Simulation summary

formula	method	remark	result
tetragonal AgInSe2(101) deposited on tetragonal AgGaTe2(101), coincidence cell 2	DFT-HSE06	not checked against measurements	E_v(AgInSe2) - E_v(AgGaTe2) -0.61 eV; E_c(AgInSe2) - E_c(AgGaTe2) -0.79 eV
orthorhombic InGaN2(100) [wurtzite (11-20)] deposited on tetragonal AlInAs2(112) [zincblende (110)]	r²SCAN+rVV10 with HSE06 band edges	-	E_v(InGaN2) - E_v(AlInAs2) -0.67 eV; E_c(InGaN2) - E_c(AlInAs2) -0.48 eV